Crystal; Case; Method; Remark; Passivation reaction energy referenced to H2 molecules, with the Fermi level at mid-gap of amorphous InGaZnO4 (negative = exothermic) [eV]
O vacancy plus 2 H near the a-SiO2/a-InGaZnO4 heterointerface, model 2; 1.7 Å into the amorphous SiO2 from interface 1; r2SCAN; "one site in one model; includes a wider rearrangement of the stack; the passivant doesn't stay bonded at the defect; an unsure charge correction; its depth differs with its charge; not checked against measurements"; -3.50